DFT results

Formula	Space group	Functional	Result
Rb2Sn2BiAs	P3m1	r2SCAN+rVV10	electron effective mass in the ab plane 0.27 mₑ; electron m* (∥ c) 1.2 mₑ
C18H24N2O4	#2	r2SCAN+rVV10	me* at 3° from b 2.1 mₑ; electron effective mass at 9° from the normal to the bc plane 3.9 mₑ; conduction-band effective mass at 5° from the normal to the (001) plane 25 mₑ